Formula; Space group; Functional; Result
monoclinic Sn5Cu6; C2/c; r2SCAN; magnetic moment per atom 0.00 μB/atom
tetragonal GeNb4S4(110); I4/mcm; r2SCAN; surface formation energy 0.01 J/m2